DFT results

According to DFT-PBEsol, HfMo$_2$Si$_6$ (C222) (remark: doubtful) has an electron-phonon resistivity at 300 K of 73 micro-ohm cm.

According to DFT (r2SCAN), WNbSi$_2$ (P4mm) has an electron-phonon resistivity at 300 K of 25 micro-ohm cm.

According to DFT (r2SCAN), VPdAl2 (No. 123) has an electron-phonon resistivity at 300 K of 15 micro-ohm cm.

At the DFT-PBEsol level, Ta$_7$Mo (P4/mmm) shows an electron-phonon resistivity at 300 K of 13 micro-ohm cm.

According to DFT (r2SCAN), HfV$_3$Si$_2$C$_2$ (P3m1) has an electron-phonon resistivity at 300 K of 45 micro-ohm cm.

At the DFT-PBEsol level, WNi3Zn2 (P4/mmm) shows an electron-phonon resistivity at 300 K of 12 micro-ohm cm.

According to DFT-PBEsol, Ta3Ru (Cmcm) has an electron-phonon resistivity at 300 K of 12 micro-ohm cm.

At the DFT-PBEsol level, V6Sn2O (P-3m1) (on the lattice of Ti6Sn2O) (remark: doubtful) shows an electron-phonon resistivity at 300 K of 144 micro-ohm cm.

According to DFT-PBEsol, BaMgGaSn$_2$ (I$\bar{4}$m2) has an electron-phonon resistivity at 300 K of 55 micro-ohm cm.

According to DFT (r2SCAN), LaPt3B (P4mm) has an electron-phonon resistivity at 300 K of 9 micro-ohm cm.

At the DFT (r2SCAN) level, WPdNi$_4$ (F$\bar{4}$3m) shows an electron-phonon resistivity at 300 K of 34 micro-ohm cm.

According to DFT-PBEsol, TaNbCN (Pmn2$_1$) has an electron-phonon resistivity at 300 K of 21 micro-ohm cm.

According to DFT-PBEsol, Ti$_2$NbIn (Fm$\bar{3}$m) has an electron-phonon resistivity at 300 K of 26 micro-ohm cm.

According to DFT-PBEsol, BaGa$_3$Al$_4$ (P4/mmm) has an electron-phonon resistivity at 300 K of 17 micro-ohm cm.

According to DFT-PBEsol, Mo$_2$Al (I4/mmm) has an electron-phonon resistivity at 300 K of 41 micro-ohm cm.

At the DFT (r2SCAN) level, ordered Mg$_{0.5}$Zn$_{0.5}$Ag (P4/mmm) shows an electron-phonon resistivity at 300 K of 5 micro-ohm cm.

At the DFT-PBEsol level, PdNiAgIn$_2$ (P3m1) (P = 4 GPa) shows an electron-phonon resistivity at 300 K of 9 micro-ohm cm.

According to DFT-PBEsol, Ti$_2$AlO (P6$_3$/mmc) has an electron-phonon resistivity at 300 K of 80 micro-ohm cm.

At the DFT-PBEsol level, ZrNbTi$_2$N$_4$ (Pmm2) (using the ZrNbW$_2$N$_4$ cell parameters) shows an electron-phonon resistivity at 300 K of 42 micro-ohm cm.

At the DFT (r2SCAN) level, CaLaAuCu (P3m1) shows an electron-phonon resistivity at 300 K of 60 micro-ohm cm.

According to DFT (r2SCAN), Hf$_4$AsGaN$_2$ (P$\bar{6}$m2) (using the Hf$_4$AuGaN$_2$ cell parameters) has an electron-phonon resistivity at 300 K of 49 micro-ohm cm.

At the DFT (r2SCAN) level, TiZrSnC (P6$_3$mc) shows an electron-phonon resistivity at 300 K of 16 micro-ohm cm.

At the DFT-PBEsol level, HfTiWSi$_6$ (P2) shows an electron-phonon resistivity at 300 K of 17 micro-ohm cm.

According to DFT-PBEsol, Ti$_3$Zn (Pm$\bar{3}$n) has an electron-phonon resistivity at 300 K of 36 micro-ohm cm.

According to DFT (r2SCAN), MgAgSn (F$\bar{4}$3m) has an electron-phonon resistivity at 300 K of 8 micro-ohm cm.

At the DFT (r2SCAN) level, LaPtPdAu (Pmmm) shows an electron-phonon resistivity at 300 K of 14 micro-ohm cm.

At the DFT-PBEsol level, Mo$_4$Pt (R$\bar{3}$m) shows an electron-phonon resistivity at 300 K of 30 micro-ohm cm.

According to DFT-PBEsol, Hf4AuSnN2 (P-6m2) has an electron-phonon resistivity at 300 K of 36 micro-ohm cm.

According to DFT (r2SCAN), SrNi$_2$Ga$_3$ (P6/mmm) has an electron-phonon resistivity at 300 K of 34 micro-ohm cm.

At the DFT (r2SCAN) level, La$_2$Ag$_3$Ga (Cm) shows an electron-phonon resistivity at 300 K of 67 micro-ohm cm.

According to DFT (r2SCAN), Ba$_2$PdCuSb$_2$ (P$\bar{6}$m2) (remark: doubtful) has an electron-phonon resistivity at 300 K of 27 micro-ohm cm.

At the DFT-PBEsol level, Y$_3$PdZn$_2$ (P$\bar{3}$m1) shows an electron-phonon resistivity at 300 K of 38 micro-ohm cm.